NaB6C [Amm2], biaxial ε∥ = +1%, (001) plane by DD-r2SCANH (remark: doubtful: the k-points may have missed a band edge, or a crossing of bands) → calculated electronic band gap 2.56 eV